DFT results

We ran optB88-vdW//rev-vdW-DF2 on the reaction Si2Cl6* → 2 SiCl3* on Si-terminated CoSi2(111) precovered with 8.1 Cl per nm² (1.12 nm² cell) (remark: the same calculation in rev-vdW-DF2 missed its lab check on clean surfaces' barriers; the surface itself rearranges; the barrier may be too high, as the path starts above the reactants' lowest state; the layer rearranges into a higher form than its reference, and a lower one may exist; only an estimate, as no saddle converged; further bonds break past the saddle) and found that its reaction barrier measured from the adsorbed reactant is 5.90 eV.
When an As vacancy near the interface of HfO2 on Ga-terminated GaAs(001) (1.8 Å into the GaAs from interface 1, the upper cation-terminated (001) face of GaAs against HfO2, at a site bonded to 4 Ga) is calculated with HSE06 (remark: one site in one model; the defect moves or rebonds away from this site; not converged with the cell's size; this method missed its lab check; includes rebonding), the total mass-weighted displacement, -1/-3 is 37.4 amu^½ Å.
When Re/GaS monolayer with one upper-face S monovacancy (one Re atom, no substrate) is calculated with HSE06+rVV10 on r2SCAN+rVV10 geometries (remark: not checked against measurements; the top is a crossing of two electronic states; a trap on the path costs more to leave; from below, a trap on the path costs more to leave; the highest hop lies on one face, not in the crossing; leaving the opening costs more), the penetration barrier from above, relative to the landing site is 3.31 eV and the penetration barrier from below, relative to the landing site is 0.54 eV.
When the etch step (*N)2(*NH)Si(CH3) + HCl(g) → (*N)2(*NH)SiCl + CH4(g) (HCl replacing CH3) on β-Si<sub>3</sub>N<sub>4</sub>(0001) with NH<sub>2</sub> and NH coverages of 6.0 and 6.0 nm⁻² (periodic slab with a lateral area of 1.50 nm²) is calculated with r2SCAN+rVV10 (remark: this method missed its lab check on barriers; a higher saddle may lie on the way; the saddle may be that of another motion), the barrier height relative to the separated reactants is 0.94 eV and the reverse barrier from the adsorbed products is 2.37 eV.